DFT results

a free-standing (001) film of 8 cation layers cut from polar orthorhombic (Pca21) HfO2, polar axis c, with 1 × (F⁻ added on the positive face and O replaced by F on the negative face) per 26 Å² cell by r2SCAN+rVV10 (remark: not checked against measurements) => change from the bulk in the spacing between cation layers 1 and 2 (counted from the polarization's positive face) -5.4 %, change from the bulk in the spacing between cation layers 2 and 3 (counted from the polarization's positive face) -0.8 %, change from the bulk in the spacing between cation layers 3 and 4 (counted from the polarization's positive face) -0.5 %, change from the bulk in the spacing between cation layers 4 and 5 (counted from the polarization's positive face) -0.2 %, change from the bulk in the spacing between cation layers 5 and 6 (counted from the polarization's positive face) -0.2 %, change from the bulk in the spacing between cation layers 6 and 7 (counted from the polarization's positive face) 0.5 %
a free-standing (011) film of 8 cation layers cut from monoclinic (P21/c) ZrO2, with 1 × (O replaced by 2 Cl) on each face per 38 Å² cell by r2SCAN+rVV10 (remark: not checked against measurements) => change from the bulk in the spacing between cation layers 1 and 2 (counted from the surface, mean of both faces) -4.2 %, change from the bulk in the spacing between cation layers 2 and 3 (counted from the surface, mean of both faces) 0.8 %, change from the bulk in the spacing between cation layers 3 and 4 (counted from the surface, mean of both faces) -0.2 %, change from the bulk in the spacing between cation layers 4 and 5 (counted from the surface, mean of both faces) 0.8 %
a free-standing (100) film of 12 cation layers cut from tetragonal (P42/nmc) Hf0.5Zr0.5O2, indexed on a 3.6 × 3.6 × 5.2 Å cell, Hf and Zr in alternate planes, bare by r2SCAN+rVV10 (remark: this method missed its lab check; it may have no barrier to the lower form; only metastable) => change from the bulk in the spacing between cation layers 1 and 2 (counted from the face with the higher vacuum level) -17.0 %, change from the bulk in the spacing between cation layers 2 and 3 (counted from the face with the higher vacuum level) 10.7 %, change from the bulk in the spacing between cation layers 3 and 4 (counted from the face with the higher vacuum level) -4.4 %, change from the bulk in the spacing between cation layers 4 and 5 (counted from the face with the higher vacuum level) 4.1 %, change from the bulk in the spacing between cation layers 5 and 6 (counted from the face with the higher vacuum level) -4.5 %, change from the bulk in the spacing between cation layers 6 and 7 (counted from the face with the higher vacuum level) 7.1 %